First-principles data

tetragonal Hf1 Ni2 Si2 in I4/mmm, No. 139, Ti-on-Hf substitution (TiHf), 1 of 5 replaced
functional: DFT-LDA
density of states within about 0.4 eV of the Fermi level: 0.563 states/eV per atom

dhcp aluminum in P63/mmc, No. 194
functional: DFT-LDA
remark: doubtful
density of states within about 0.4 eV of the Fermi level: 0.444 states/eV per atom

orthorhombic Pt3 Ti1 in Cmmm, No. 65, ε_biaxial = -0.5%, strain plane (110)
functional: GGA-PBEsol
density of states within about 0.4 eV of the Fermi level: 0.565 states/eV per atom

trigonal As1 Ga2 N1 in P3m1, No. 156
functional: GGA-PBE
density of states within about 0.4 eV of the Fermi level: 0.135 states/eV per atom

monoclinic ordered SnMoSe3.5S0.5 in Pm, No. 6
functional: DFT-LDA
density of states within about 0.4 eV of the Fermi level: 0.408 states/eV per atom

rhombohedral C1 N3 Zr4 in R-3m, No. 166
functional: GGA-PBEsol
density of states within about 0.4 eV of the Fermi level: 0.303 states/eV per atom

monoclinic Hf1 Mo1 S4 in Cm, No. 8
functional: PBE+D3(BJ)
remark: doubtful
density of states within about 0.4 eV of the Fermi level: 0.169 states/eV per atom

orthorhombic Al12 Mo1 Nb2 Ta1 in Pmmm, No. 47, Ge-on-Al substitution (GeAl) (site 6 of 6), doped with 4.17% germanium
functional: GGA-PBEsol
density of states within about 0.4 eV of the Fermi level: 0.330 states/eV per atom

rhombohedral Mo3 Ta3 W1 in R3m, No. 160, Sc-on-Ta substitution (ScTa) (site 3 of 3), biaxial ε∥ = -2.25% on (0001), doping level 1/12
functional: GGA-PBEsol
density of states within about 0.4 eV of the Fermi level: 0.559 states/eV per atom

MgLaGa in P31m, Sn substituting for Mg, 1 in 9
functional: r2SCAN meta-GGA
density of states within about 0.4 eV of the Fermi level: 0.506 states/eV per atom

hexagonal Al9 Ba1 Fe2 in P6/mmm, No. 191, neutral Al self-interstitial (Al_i), supercell of 24 atoms
functional: DFT-LDA
density of states within about 0.4 eV of the Fermi level: 0.459 states/eV per atom

A15 trimolybdenum silicide, neutral Si antisite on the Mo site (SiMo), supercell of 32 atoms
functional: GGA-PBEsol
density of states within about 0.4 eV of the Fermi level: 0.500 states/eV per atom

orthorhombic Hf2 Nb1 O8 Ti1 in Pmmm, No. 47, neutral O monovacancy (VO) (next to 2 Hf and 1 Nb), supercell of 36 atoms
functional: DFT-LDA
density of states within about 0.4 eV of the Fermi level: 0.265 states/eV per atom

tetragonal dinickel boride in I4/mcm, No. 140
functional: GGA-PBE
density of states within about 0.4 eV of the Fermi level: 0.618 states/eV per atom

IrNi3GeSi3 in Pm, Sb substituting for Si (next to 2 Ge, 1 Ir and 5 Ni), 16.7% Sb
functional: DFT-LDA
density of states within about 0.4 eV of the Fermi level: 0.320 states/eV per atom

trigonal Al1 C1 Nb1 Ti1 in P-3m1, No. 164, neutral Al self-interstitial (Al_i), supercell of 32 atoms
functional: DFT-LDA
density of states within about 0.4 eV of the Fermi level: 0.373 states/eV per atom